Calculated properties

compound	space group	method	result
Rb₆PoO₆	R3̄	DFT-r2SCAN	n-type DOS effective mass 0.53 m_0; effective conduction band density of states (300 K) 9.7e+18 cm^-3; energy separation to the next conduction band 1.77 eV; hole effective mass mp* 11 m_0; effective hole mass for density of states calculations 19 m_0; effective valence band density of states (300 K) 2.1e+21 cm^-3
Hf₂RuPdSb₂	I4̄2d	DFT-r2SCAN	energy separation between the two highest valence bands 0.00 eV